DFT results

Task: estimate the r²SCAN result for the (031) surface of SrIr2In5 in Immm.
Answer: surface energy per unit area 0.88 J/m^2

Q: What does r²SCAN give for the (211) surface plane of Ca6ZrS8 in Fm-3m?
A: The surface energy per unit area is 0.96 J/m^2.

Q: What does r²SCAN give for the (0001) surface plane of Rb2Te (rubidium telluride) in P63/mmc?
A: The surface energy per unit area is 0.20 J/m^2.

Q: What does GGA-PBEsol give for the (1-11) surface plane of Fe7Al12 in P-1?
A: The surface energy per unit area is 2.08 J/m^2.

Task: estimate the r2SCAN+rVV10 result for the (001) surface plane of Rb2WS4 (rubidium tetrathiotungstate) in Pnma.
Answer: surface energy per unit area 0.20 J/m^2

Q: What does r²SCAN give for the (31-2) surface plane of TiV5 in C2/m?
A: The surface energy per unit area is 2.46 J/m^2.

Task: estimate the r²SCAN result for the (311) surface of Bi2Ru2O7 in Fd-3m.
Answer: surface energy per unit area 1.07 J/m^2

Q: What does r²SCAN give for the (001) surface plane of Ba3Al2Ge2 in Immm?
A: The surface energy per unit area is 0.32 J/m^2.

Q: What does r²SCAN give for the (111) surface plane of naquite (iron monosilicide)?
A: The surface energy per unit area is 2.25 J/m^2.

Q: What does r²SCAN give for the (210) surface plane of Cr3Si-type Ti3Hg?
A: The surface energy per unit area is 1.93 J/m^2.

Task: estimate the r2SCAN+rVV10 result for the (102) surface of Tl3PmS3 in P21/m.
Answer: surface energy per unit area 0.24 J/m^2

Task: estimate the r2SCAN+rVV10 result for the (2-1-13) surface plane of GeI3 in R-3.
Answer: surface energy per unit area 0.13 J/m^2